With HSE06, we obtain for an Al–Si defect pair (AlZr–SiZr) in monoclinic ZrO2 (charge 0, spin 1/2, about C1 symmetry, nucleus: Zr with 7 O at 2.07 to 2.22 Å, 2.22 Å from the atom with the most spin) (remark: a lower, rearranged state exists; the isotropic part lacks core polarization) an axial ⁹¹Zr hyperfine coupling b (A∥ = a + 2b) of 0.71 MHz.